Computed values

r²SCAN predicts that the Ca$_2$Pd$_3$Cu(10-17) surface (R-3m, #166) has an E$_{surf}$ of 1.20 J/m^2.